First-principles data

crystal; symmetry; case; functional; remark; γ_surf [J/m²]
SnGe4O10; P-1; (112) surface; r2SCAN; -; 1.17
BaTi2As2O(103) surface; P4/mmm, tetragonal; -; LDA; -; 1.03
A15 Mo3Ir(100) surface; -; -; PBEsol; -; 3.17
RbKCO3(001) surface; C2/c, monoclinic; -; r2SCAN; may be polar; 0.61
CuV(PO4)2(001) surface; P-1, triclinic; -; r2SCAN+U+rVV10; -; 0.83
MgAl10O16; R3m; (10-14) surface; r2SCAN+rVV10; may be polar; 2.08
Li2SnSeS2; Cmc21; (100) surface; r2SCAN; -; 0.30
dimorphite (tetraarsenic trisulfide); -; (210)-oriented surface; r2SCAN+rVV10; -; 0.16
HfZr2N4; Pnma; (101) surface; r2SCAN; -; 1.70
stibnite (antimony trisulfide); -; (201)-oriented surface; r2SCAN+rVV10; -; 0.30
La3MgO(110) surface; Pm-3m, cubic; -; r2SCAN; -; 1.07
Zr2NbB6(0001) surface; P6/mmm, hexagonal; -; r2SCAN; -; 3.46